Relaxed structures from a DFT study of these cases:
- an O vacancy with added NH near the interface of SiO2 on the polar faces of 4H-SiC (model 3)
- an O vacancy near the interface of SiO2 on the polar faces of 4H-SiC (model 3)

They can include metastable forms and reference structures, such as a clean host or a free molecule. Learned potentials proposed many of the starting structures, and made any amorphous part.

A periodic cell (C91H9NO61Si119, charge +2), relaxed in r2SCAN:
281
Lattice="11.0972 0 0 -0.4268 11.089 0 -0.2774 0.1456 26.3739" pbc="T T T"
C 4.12 4.492 0.597
C 3.269 7.478 0.591
C 0.033 0.046 0.738
C 8.027 0.781 0.663
C 5.025 1.518 0.692
C 1.956 2.176 0.744
C 10.126 3.004 0.722
C 7.131 3.757 0.673
C 1.152 5.213 0.739
C 5.503 9.638 0.673
C 9.294 5.958 0.786
C 6.308 6.702 0.753
C 0.329 8.164 0.785
C 8.503 8.976 0.81
C 2.408 10.402 0.831
Si 3.713 2.746 1.218
Si 9.767 1.254 1.257
Si 6.734 2.019 1.296
Si 0.723 3.489 1.323
Si 8.844 4.234 1.308
Si 5.846 4.973 1.292
Si 2.863 5.732 1.255
Si 8.025 7.196 1.328
Si 5.008 7.933 1.29
Si 4.184 10.876 1.268
Si -0.108 6.447 1.356
Si 2.024 8.649 1.365
Si 10.224 9.438 1.389
Si 7.168 10.176 1.357
Si 1.62 0.535 1.606
C 9.727 1.264 3.194
C 6.725 2.01 3.195
C 3.722 2.75 3.16
C 0.746 3.487 3.225
C 8.853 4.225 3.212
C 5.857 4.969 3.192
C 2.883 5.718 3.177
C -0.099 6.447 3.248
C 8.014 7.204 3.224
C 5.008 7.928 3.197
C 7.163 10.15 3.238
C 4.167 10.876 3.195
C 2.038 8.653 3.26
C 10.174 9.412 3.276
C 1.613 0.531 3.403
Si 6.299 0.286 3.835
Si 8.438 2.496 3.822
Si 5.436 3.244 3.806
Si 2.458 3.988 3.815
Si 10.563 4.723 3.847
Si 7.575 5.462 3.824
Si 4.583 6.202 3.822
Si 6.722 8.418 3.836
Si 3.344 1.037 3.87
Si 0.309 1.78 3.889
Si 1.61 6.93 3.861
Si 9.723 7.682 3.864
Si 3.743 9.156 3.85
Si 0.766 9.872 3.929
Si 8.878 10.639 3.856
C 6.303 0.28 5.741
C 8.438 2.496 5.736
C 5.444 3.242 5.722
C 2.465 3.984 5.734
C 7.578 5.459 5.737
C 4.589 6.199 5.734
C 6.723 8.409 5.744
C 3.334 1.031 5.769
C 0.322 1.771 5.78
C 10.572 4.722 5.755
C 1.613 6.932 5.767
C 9.718 7.675 5.769
C 3.744 9.156 5.76
C 0.763 9.883 5.812
C 8.871 10.63 5.76
Si 6.726 2.008 6.337
Si 8.863 4.226 6.345
Si 5.868 4.967 6.341
Si 1.616 0.536 6.382
Si 9.716 1.266 6.365
Si 3.745 2.759 6.361
Si 0.76 3.497 6.368
Si 2.89 5.702 6.369
Si -0.095 6.446 6.377
Si 8.008 7.181 6.361
Si 5.018 7.917 6.365
Si 2.043 8.652 6.397
Si 10.146 9.394 6.391
Si 7.159 10.13 6.353
Si 4.175 10.878 6.371
C 6.726 2.003 8.242
C 1.616 0.534 8.287
C 9.722 1.257 8.258
C 3.741 2.757 8.267
C 0.766 3.494 8.271
C 8.871 4.228 8.251
C 5.868 4.965 8.252
C 2.89 5.702 8.281
C -0.088 6.452 8.285
C 8.014 7.179 8.271
C 5.016 7.909 8.274
C 2.039 8.654 8.3
C 10.15 9.392 8.294
C 7.16 10.118 8.255
C 4.17 10.873 8.269
Si 8.009 0.756 8.839
Si 7.156 3.736 8.835
Si 5.011 1.516 8.863
Si 2.041 2.262 8.9
Si 10.155 2.984 8.851
Si 4.164 4.475 8.896
Si 1.184 5.218 8.906
Si 9.306 5.956 8.878
Si 6.307 6.685 8.88
Si 3.308 7.42 8.919
Si 0.335 8.171 8.936
Si 8.449 8.898 8.904
Si 5.449 9.636 8.877
Si 2.464 10.381 8.904
Si -0.518 11.114 8.892
C 8.006 0.74 10.729
C 10.156 2.967 10.749
C 7.166 3.732 10.738
C 5.004 1.516 10.775
C 2.042 2.267 10.822
C 4.166 4.477 10.832
C 1.177 5.218 10.818
C 9.322 5.957 10.797
C 6.316 6.679 10.799
C 3.297 7.417 10.84
C 8.461 8.889 10.834
C 5.446 9.628 10.774
C 2.464 10.388 10.809
C -0.511 11.107 10.807
C 0.341 8.18 10.873
Si 9.709 1.23 11.317
Si 6.731 1.988 11.261
Si 8.896 4.218 11.288
Si 1.619 0.534 11.426
Si 3.745 2.755 11.443
Si 0.747 3.498 11.409
Si 5.89 4.954 11.36
Si 8.03 7.158 11.421
Si 5.012 7.907 11.399
Si 7.151 10.106 11.383
Si 4.173 10.866 11.391
Si 2.863 5.695 11.479
Si -0.074 6.455 11.48
Si 2.051 8.684 11.492
Si 10.162 9.406 11.503
C 6.75 1.981 13.146
C 9.678 1.2 13.242
C 8.906 4.199 13.187
C 1.611 0.573 13.313
C 0.708 3.501 13.299
C 5.817 5.011 13.303
C 5.007 7.898 13.274
C 7.134 10.081 13.275
C 4.191 10.888 13.279
C 3.761 2.76 13.432
C 2.825 5.678 13.431
C -0.072 6.465 13.419
C 8.036 7.127 13.362
C 2.076 8.727 13.432
Si 8.451 2.479 13.509
C 10.163 9.437 13.48
Si 6.319 0.281 13.808
Si 0.261 1.776 13.847
Si 5.536 3.2 13.801
Si 7.626 5.362 13.795
Si 3.342 0.999 13.929
Si 4.519 6.227 13.928
Si 6.711 8.336 13.878
Si 2.371 3.925 14.048
Si 10.539 4.736 13.955
Si 9.733 7.68 14.043
Si 3.841 9.178 13.983
Si 8.78 10.603 13.977
Si 1.638 7.012 14.063
Si 0.81 9.991 14.083
C 6.488 4.376 14.845
O 6.456 0.576 15.404
O 3.407 0.859 15.549
N -0.066 1.934 15.499
O 10.097 4.808 15.549
O 4.572 6.166 15.548
H 9.677 7.657 15.523
O 6.671 8.205 15.501
O 4.243 9.21 15.6
O 8.482 10.738 15.612
O 2.039 3.651 15.667
H 5.995 4.846 15.672
O 1.819 7.271 15.678
O 0.988 10.28 15.723
H 10.456 1.23 15.949
Si 5.531 8.769 16.529
Si 7.128 11.13 16.473
Si 2.381 0.198 16.624
Si 1 2.712 16.573
Si 10.446 4.944 17.141
Si 4.548 6.153 17.171
Si 1.774 6.863 17.255
O 6.342 9.959 17.275
O 1.697 1.49 17.356
O 0.421 6.078 17.37
O 7.951 1.236 17.453
O 0.084 3.57 17.592
O 3.033 5.925 17.616
O 5.112 7.621 17.582
O 5.408 4.935 17.762
O 2.693 10.548 17.829
O 9.252 5.501 18.075
O 1.739 7.955 18.428
Si 7.59 1.728 18.949
O 6.986 3.224 18.896
Si 5.678 4.138 19.164
Si 9.581 6.298 19.496
O 10.455 7.684 19.46
Si 2.548 10.56 19.455
O 4.429 3.199 19.577
O 6.527 0.726 19.659
O 8.978 1.701 19.776
Si 0.846 8.281 19.764
O 3.798 9.635 19.925
O 1.109 9.891 19.872
O 3.043 0.976 20.052
O 8.137 6.708 20.057
O 5.948 5.24 20.305
O 10.41 5.193 20.358
O 5.833 7.881 20.539
Si 3.826 2.223 20.741
Si 6.725 6.564 20.82
Si 4.744 8.964 21.06
O 1.322 7.665 21.189
Si 6.265 0.639 21.279
Si 9.043 1.724 21.393
O 5.02 1.596 21.637
O 2.908 3.098 21.728
O 5.562 10.201 21.732
Si 10.348 4.521 21.832
O 9.412 3.21 21.856
O 10.103 0.664 21.983
O 7.588 1.268 21.965
O 2.775 5.738 22.089
O 3.772 8.181 22.073
Si 2.437 7.309 22.316
O 7.05 6.356 22.394
O 0.684 4.176 22.457
Si 2.287 4.288 22.621
O 9.62 5.606 22.756
O 8.732 9.636 23.248
Si 8.231 5.998 23.435
Si 9.491 11.06 23.428
O 1.988 7.606 23.881
O -0.135 11.028 24.098
O 2.709 4.201 24.198
O 8.634 7.278 24.315
Si 8.044 8.747 24.414
O 9.019 0.832 24.451
O 7.792 4.893 24.501
O 6.436 8.624 24.51
O 5.286 4.153 24.601
O 7.123 2.423 24.661
O 3.941 9.12 24.695
O 5.944 11.105 24.663
O 4.07 6.418 24.756
Si 3.918 4.832 25.098
Si 3.155 7.737 25.055
Si 7.584 0.987 25.18
Si 6.759 3.875 25.189
Si 5.372 9.675 25.186
Si 0.818 0.387 25.548
O 1.362 1.96 25.699
O 8.53 9.44 25.786
O 1.736 10.537 25.782
H 4.757 1.645 25.967
H 9.882 3.176 25.997
H 0.822 5.353 26.014
H 6.046 6.848 26.031
H 9.053 6.119 26.071
H 0.054 8.318 26.06

A periodic cell (C91H9NO61Si119, charge +1, net moment 1 μB), relaxed in r2SCAN:
281
Lattice="11.0972 0 0 -0.4268 11.089 0 -0.2774 0.1456 26.3739" pbc="T T T"
C 4.121 4.501 0.603
C 3.272 7.488 0.584
C 0.036 0.057 0.738
C 8.029 0.793 0.662
C 5.026 1.53 0.69
C 1.956 2.188 0.742
C 10.126 3.017 0.718
C 7.13 3.766 0.673
C 1.152 5.226 0.736
C 5.506 9.65 0.666
C 9.295 5.971 0.783
C 6.31 6.713 0.751
C 0.33 8.177 0.781
C 8.507 8.987 0.809
C 2.412 10.414 0.832
Si 3.713 2.757 1.223
Si 9.769 1.267 1.259
Si 6.734 2.03 1.298
Si 0.723 3.502 1.322
Si 8.845 4.246 1.308
Si 5.847 4.986 1.295
Si 2.863 5.744 1.256
Si 8.027 7.208 1.329
Si 5.01 7.945 1.288
Si 4.186 10.888 1.268
Si -0.107 6.46 1.355
Si 2.026 8.661 1.362
Si 10.226 9.45 1.392
Si 7.171 10.188 1.355
Si 1.622 0.549 1.608
C 9.727 1.28 3.19
C 6.724 2.025 3.191
C 3.72 2.765 3.158
C 0.744 3.503 3.22
C 8.852 4.24 3.207
C 5.857 4.984 3.189
C 2.882 5.733 3.173
C -0.099 6.463 3.244
C 8.015 7.219 3.22
C 5.007 7.944 3.19
C 7.163 10.166 3.232
C 4.166 10.892 3.189
C 2.037 8.668 3.253
C 10.175 9.429 3.274
C 1.612 0.548 3.401
Si 6.298 0.302 3.834
Si 8.437 2.513 3.823
Si 5.434 3.259 3.807
Si 2.455 4.004 3.817
Si 10.562 4.739 3.848
Si 7.575 5.478 3.825
Si 4.581 6.218 3.82
Si 6.722 8.434 3.834
Si 3.741 9.172 3.847
Si 3.342 1.052 3.872
Si 0.309 1.797 3.893
Si 1.608 6.947 3.86
Si 9.724 7.699 3.865
Si 0.766 9.89 3.93
Si 8.878 10.657 3.858
C 6.298 0.298 5.732
C 8.435 2.515 5.729
C 5.439 3.259 5.714
C 2.458 4.003 5.729
C 7.577 5.477 5.729
C 4.585 6.218 5.725
C 6.721 8.429 5.734
C 3.739 9.175 5.748
C 3.328 1.05 5.765
C 0.319 1.792 5.779
C 10.569 4.742 5.751
C 1.61 6.952 5.76
C 9.719 7.698 5.764
C 0.762 9.906 5.808
C 8.869 10.652 5.756
Si 6.721 2.026 6.337
Si 8.862 4.244 6.347
Si 5.864 4.985 6.337
Si 1.61 0.558 6.392
Si 9.713 1.29 6.373
Si 3.739 2.778 6.36
Si 0.754 3.516 6.378
Si 2.885 5.722 6.368
Si -0.097 6.467 6.378
Si 8.008 7.202 6.356
Si 5.013 7.938 6.357
Si 2.04 8.673 6.397
Si 10.146 9.42 6.394
Si 7.154 10.153 6.351
Si 4.17 10.896 6.369
C 6.718 2.022 8.228
C 8.868 4.248 8.242
C 5.863 4.985 8.235
C 7.153 10.145 8.241
C 1.605 0.561 8.293
C 9.716 1.287 8.258
C 3.731 2.778 8.252
C 0.756 3.516 8.28
C 2.882 5.723 8.271
C -0.091 6.475 8.279
C 8.015 7.204 8.253
C 5.009 7.934 8.253
C 2.033 8.678 8.293
C 10.15 9.426 8.29
C 4.16 10.893 8.256
Si 8.007 0.784 8.845
Si 7.154 3.753 8.83
Si 10.991 0.064 8.919
Si 4.999 1.536 8.859
Si 2.038 2.288 8.916
Si 10.142 3.009 8.878
Si 4.157 4.492 8.885
Si 1.179 5.24 8.913
Si 9.303 5.975 8.873
Si 6.303 6.712 8.853
Si 3.304 7.442 8.911
Si 0.328 8.197 8.935
Si 8.446 8.931 8.884
Si 5.442 9.659 8.869
Si 2.455 10.406 8.905
C 7.999 0.77 10.717
C 4.985 1.533 10.745
C 7.156 3.749 10.711
C 6.315 6.712 10.746
C -0.114 0.076 10.837
C 2.04 2.299 10.835
C 10.139 2.999 10.783
C 4.153 4.495 10.802
C 1.174 5.242 10.825
C 9.317 5.976 10.78
C 3.293 7.437 10.824
C 8.464 8.937 10.794
C 5.439 9.649 10.76
C 2.447 10.413 10.804
C 0.332 8.208 10.866
Si 6.712 2.002 11.267
Si 8.865 4.238 11.325
Si 5.879 4.979 11.311
Si 8.034 7.212 11.337
Si 1.604 0.569 11.438
Si 9.655 1.286 11.426
Si 0.736 3.519 11.432
Si 5.012 7.922 11.38
Si 7.149 10.145 11.364
Si 4.163 10.89 11.381
Si 3.76 2.776 11.467
Si 2.871 5.713 11.474
Si -0.08 6.48 11.479
Si 2.046 8.706 11.482
Si 10.158 9.451 11.499
C 6.702 1.963 13.069
C 8.854 4.258 13.23
C 5.901 4.98 13.203
C 7.141 10.112 13.24
C 1.61 0.601 13.327
C 9.595 1.301 13.345
C 0.701 3.536 13.328
C 8.056 7.222 13.271
C 5.021 7.878 13.257
C 4.182 10.88 13.266
C 3.804 2.79 13.446
C 2.873 5.686 13.421
C -0.059 6.49 13.425
C 2.078 8.738 13.412
Si 7.593 5.504 13.524
C 10.166 9.482 13.465
Si 6.314 0.303 13.767
Si 6.716 8.386 13.823
Si 3.365 1.03 13.922
Si 0.226 1.787 13.873
Si 8.232 2.594 13.905
Si 5.656 3.239 13.911
Si 4.62 6.15 13.891
Si 10.513 4.763 13.954
Si 1.681 7.02 14.044
Si 9.744 7.726 14.007
Si 3.847 9.165 13.962
Si 8.776 10.659 13.992
Si 2.41 3.934 14.051
Si 0.815 10.01 14.067
C 7.012 3.237 15.32
O 6.447 0.434 15.389
O 6.691 8.187 15.441
O 3.441 0.847 15.544
N -0.004 2.005 15.54
O 4.806 5.885 15.49
H 9.622 7.674 15.482
O 10.149 4.75 15.568
O 4.238 9.141 15.585
O 8.47 10.623 15.625
O 2.146 3.709 15.689
O 1.941 7.29 15.652
O 1.004 10.277 15.713
H 7.262 4.207 15.774
H 6.811 2.566 16.144
Si 5.539 8.686 16.486
Si 7.122 11.012 16.465
Si 2.41 0.183 16.603
Si 1.102 2.758 16.577
Si 10.534 4.956 17.134
Si 4.633 5.991 17.091
Si 1.866 6.834 17.211
O 1.723 1.476 17.331
O 0.438 6.172 17.271
O 6.327 9.853 17.288
O 7.906 1.106 17.48
O 3.09 5.827 17.503
O 5.15 7.483 17.49
O 0.255 3.649 17.63
O 5.451 4.813 17.797
O 2.72 10.537 17.819
O 9.334 5.462 18.091
O 1.867 7.861 18.454
Si 7.593 1.616 18.965
O 7.02 3.127 18.952
Si 5.726 4.063 19.205
O 10.524 7.65 19.436
Si 2.587 10.528 19.441
Si 9.639 6.276 19.496
O 6.518 0.645 19.703
O 4.472 3.151 19.66
Si 0.92 8.226 19.741
O 8.989 1.586 19.779
O 1.156 9.838 19.843
O 3.836 9.609 19.93
O 8.192 6.696 20.047
O 3.065 0.934 20.072
O 6.027 5.187 20.321
O 10.456 5.192 20.395
O 5.865 7.84 20.5
Si 3.849 2.161 20.794
Si 6.775 6.538 20.798
Si 4.777 8.91 21.05
O 1.359 7.63 21.188
Si 6.28 0.57 21.321
Si 9.051 1.681 21.388
O 5.025 1.509 21.699
O 2.925 3.032 21.784
O 9.398 3.188 21.81
Si 10.358 4.48 21.845
O 5.592 10.126 21.769
O 10.136 0.663 22.002
O 7.607 1.216 21.986
O 2.769 5.681 22.099
O 3.818 8.102 22.056
Si 2.465 7.261 22.312
O 7.093 6.369 22.38
O 0.685 4.101 22.476
Si 2.286 4.235 22.646
O 9.639 5.547 22.799
O 8.736 9.643 23.249
Si 8.25 5.996 23.439
Si 9.505 11.059 23.44
O 2.011 7.59 23.869
O -0.123 11.016 24.108
O 2.699 4.188 24.227
O 8.667 7.285 24.3
Si 8.057 8.746 24.414
O 9.036 0.836 24.462
O 7.762 4.923 24.515
O 6.45 8.62 24.517
O 5.274 4.126 24.606
O 7.147 2.435 24.656
O 3.958 9.115 24.68
O 5.961 11.108 24.657
O 4.082 6.408 24.755
Si 3.17 7.733 25.049
Si 3.917 4.826 25.109
Si 7.595 0.995 25.18
Si 6.753 3.877 25.194
Si 5.384 9.679 25.182
Si 0.824 0.394 25.554
O 1.364 1.968 25.696
O 8.541 9.443 25.784
O 1.746 10.548 25.782
H 4.756 1.659 25.964
H 9.882 3.187 25.993
H 0.822 5.367 26.01
H 6.051 6.856 26.03
H 9.054 6.133 26.068
H 0.053 8.333 26.057

A periodic cell (C91H9NO61Si119, charge -1, net moment 1 μB), relaxed in r2SCAN:
281
Lattice="11.0972 0 0 -0.4268 11.089 0 -0.2774 0.1456 26.3739" pbc="T T T"
C 4.118 4.503 0.594
C 3.269 7.491 0.574
C 0.033 0.059 0.732
C 8.028 0.796 0.657
C 5.024 1.532 0.684
C 1.954 2.19 0.737
C 10.125 3.019 0.713
C 7.128 3.77 0.666
C 1.15 5.227 0.73
C 6.308 6.715 0.744
C 5.505 9.652 0.661
C 9.293 5.973 0.777
C 0.328 8.178 0.776
C 8.506 8.99 0.804
C 2.41 10.415 0.825
Si 3.711 2.758 1.224
Si 9.768 1.27 1.263
Si 6.732 2.033 1.299
Si 0.721 3.504 1.324
Si 8.844 4.248 1.31
Si 5.845 4.988 1.296
Si 2.86 5.745 1.256
Si 8.025 7.21 1.329
Si 5.009 7.947 1.288
Si 4.184 10.89 1.27
Si -0.109 6.461 1.356
Si 2.024 8.663 1.361
Si 10.225 9.451 1.394
Si 7.17 10.19 1.357
Si 1.621 0.55 1.606
C 9.725 1.281 3.184
C 6.722 2.026 3.184
C 3.717 2.766 3.15
C 0.742 3.503 3.214
C 8.85 4.241 3.201
C 5.854 4.985 3.181
C 2.88 5.735 3.165
C -0.102 6.463 3.237
C 8.012 7.221 3.213
C 5.005 7.945 3.182
C 2.035 8.669 3.245
C 7.161 10.167 3.226
C 4.164 10.892 3.182
C 10.173 9.429 3.268
C 1.61 0.548 3.393
Si 6.296 0.303 3.838
Si 8.435 2.513 3.827
Si 5.432 3.26 3.811
Si 2.453 4.005 3.82
Si 7.572 5.479 3.829
Si 4.579 6.219 3.824
Si 6.719 8.435 3.838
Si 3.34 1.052 3.875
Si 0.307 1.797 3.896
Si 10.56 4.74 3.852
Si 1.606 6.947 3.864
Si 9.722 7.699 3.87
Si 3.739 9.172 3.851
Si 0.764 9.89 3.934
Si 8.876 10.657 3.862
C 6.296 0.298 5.726
C 8.433 2.514 5.722
C 5.438 3.259 5.707
C 2.457 4.002 5.721
C 10.567 4.741 5.743
C 7.574 5.477 5.721
C 4.582 6.218 5.718
C 6.718 8.428 5.728
C 3.737 9.174 5.742
C 8.866 10.65 5.75
C 3.326 1.049 5.757
C 0.317 1.79 5.772
C 1.607 6.952 5.753
C 9.716 7.696 5.756
C 0.76 9.903 5.801
Si 6.719 2.027 6.346
Si 5.862 4.985 6.348
Si 1.609 0.555 6.398
Si 9.71 1.288 6.379
Si 3.738 2.777 6.366
Si 0.752 3.516 6.383
Si 8.859 4.245 6.356
Si 2.884 5.722 6.375
Si -0.1 6.465 6.388
Si 8.004 7.201 6.366
Si 5.011 7.937 6.367
Si 2.038 8.67 6.405
Si 10.142 9.416 6.403
Si 7.151 10.151 6.36
Si 4.168 10.896 6.376
C 9.713 1.284 8.248
C 6.716 2.024 8.222
C 3.729 2.776 8.244
C 8.866 4.249 8.231
C 5.86 4.985 8.228
C 8.01 7.202 8.245
C 7.15 10.142 8.236
C 1.604 0.555 8.284
C 0.755 3.514 8.268
C 2.881 5.722 8.262
C -0.095 6.473 8.273
C 5.007 7.931 8.25
C 2.032 8.674 8.288
C 10.146 9.42 8.283
C 4.159 10.891 8.251
Si 7.154 3.759 8.846
Si 10.987 0.058 8.922
Si 8.003 0.783 8.852
Si 4.998 1.537 8.868
Si 2.035 2.284 8.919
Si 10.138 3.009 8.885
Si 4.155 4.491 8.899
Si 1.176 5.238 8.918
Si 9.295 5.976 8.892
Si 6.304 6.709 8.876
Si 3.303 7.438 8.923
Si 0.325 8.194 8.944
Si 8.442 8.923 8.906
Si 5.441 9.656 8.878
Si 2.453 10.401 8.912
C 7.994 0.771 10.711
C 4.985 1.532 10.742
C 7.158 3.759 10.707
C 6.312 6.71 10.747
C 10.981 0.065 10.821
C 2.038 2.289 10.819
C 10.136 3 10.762
C 4.151 4.492 10.79
C 1.171 5.239 10.813
C 9.31 5.978 10.771
C 3.292 7.433 10.828
C 8.454 8.92 10.794
C 5.437 9.647 10.757
C 2.448 10.404 10.8
C 0.33 8.206 10.86
Si 6.716 2.022 11.276
Si 1.599 0.559 11.435
Si 9.658 1.289 11.415
Si 0.73 3.513 11.423
Si 8.864 4.251 11.369
Si 5.884 4.984 11.359
Si 8.022 7.178 11.433
Si 5.021 7.914 11.393
Si 7.152 10.14 11.369
Si 4.165 10.889 11.384
Si 3.755 2.779 11.472
Si 2.868 5.699 11.481
Si -0.098 6.474 11.475
Si 2.042 8.696 11.493
Si 10.142 9.44 11.504
C 6.705 1.989 13.07
C 8.892 4.252 13.196
C 5.864 4.977 13.177
C 7.128 10.117 13.239
C 1.599 0.587 13.312
C 9.599 1.282 13.31
C 0.706 3.515 13.3
C 8.033 7.162 13.291
C 5.022 7.881 13.263
C 4.178 10.879 13.263
C 3.781 2.775 13.431
C 2.856 5.677 13.432
C -0.072 6.486 13.392
C 2.074 8.722 13.431
C 10.155 9.464 13.469
Si 6.313 0.333 13.749
Si 0.21 1.792 13.841
Si 6.75 8.352 13.811
Si 3.35 1.027 13.902
Si 8.258 2.631 13.892
Si 5.653 3.273 13.924
Si 10.506 4.753 13.914
Si 4.631 6.133 13.865
Si 2.387 3.907 14.033
Si 1.641 6.993 14.036
Si 9.685 7.685 13.99
Si 3.852 9.159 13.96
Si 8.768 10.66 13.954
Si 7.536 5.278 14.062
Si 0.8 10 14.063
C 7.116 3.553 15.152
O 6.409 0.493 15.376
O 6.71 8.284 15.444
O 3.42 0.855 15.53
N -0.013 1.893 15.516
O 4.782 5.958 15.488
H 9.654 7.65 15.475
O 10.288 4.832 15.56
O 4.218 9.141 15.599
O 8.469 10.719 15.611
O 2.063 3.63 15.675
O 1.788 7.197 15.678
O 1.009 10.26 15.722
H 10.447 1.235 15.949
H 7.144 3.617 16.232
Si 7.096 11.093 16.427
Si 5.556 8.747 16.475
Si 2.405 0.189 16.59
Si 1.037 2.679 16.566
Si 10.552 4.909 17.14
Si 4.699 6.059 17.078
Si 1.874 6.794 17.239
O 6.315 9.941 17.284
O 1.746 1.467 17.377
O 7.906 1.186 17.451
O 3.172 5.897 17.545
O 0.57 5.965 17.55
O 5.225 7.54 17.505
O 0.11 3.502 17.621
O 5.507 4.871 17.799
O 2.741 10.542 17.806
O 9.335 5.488 18.058
O 1.849 7.91 18.417
Si 7.597 1.657 18.94
O 7.043 3.173 19.002
Si 5.74 4.11 19.195
O 10.517 7.686 19.437
Si 2.596 10.548 19.415
Si 9.65 6.296 19.451
O 4.482 3.189 19.639
O 6.525 0.681 19.684
Si 0.924 8.254 19.712
O 8.996 1.589 19.762
O 1.166 9.865 19.844
O 3.84 9.626 19.924
O 8.203 6.705 20.031
O 3.088 0.95 20.066
O 6.014 5.22 20.339
O 10.452 5.219 20.382
O 5.892 7.879 20.506
Si 3.863 2.191 20.764
Si 6.789 6.565 20.783
Si 4.788 8.939 21.036
O 1.375 7.65 21.163
Si 6.286 0.605 21.297
Si 9.06 1.691 21.366
O 5.041 1.555 21.683
O 2.932 3.054 21.761
O 9.421 3.194 21.792
Si 10.364 4.5 21.82
O 5.59 10.164 21.757
O 10.136 0.668 21.993
O 7.616 1.236 21.974
O 3.833 8.123 22.047
O 2.786 5.703 22.086
Si 2.477 7.284 22.289
O 7.111 6.399 22.369
O 0.695 4.13 22.452
Si 2.297 4.256 22.623
O 9.643 5.543 22.801
O 8.738 9.648 23.243
Si 8.254 6.006 23.431
Si 9.502 11.068 23.432
O 2.02 7.604 23.85
O -0.127 11.024 24.103
O 2.702 4.199 24.207
O 8.675 7.291 24.297
Si 8.059 8.751 24.41
O 9.031 0.842 24.453
O 7.75 4.934 24.501
O 6.453 8.626 24.509
O 5.271 4.128 24.6
O 7.149 2.442 24.65
O 4.081 6.412 24.747
O 3.962 9.119 24.674
O 5.962 11.112 24.653
Si 3.17 7.738 25.042
Si 3.915 4.829 25.104
Si 7.594 1.002 25.18
Si 6.751 3.884 25.192
Si 5.386 9.683 25.182
Si 0.819 0.397 25.553
O 1.36 1.971 25.688
O 8.54 9.45 25.778
O 1.743 10.552 25.773
H 4.753 1.661 25.959
H 9.881 3.188 25.989
H 0.819 5.367 26.005
H 6.05 6.857 26.023
H 9.053 6.132 26.062
H 0.05 8.335 26.052
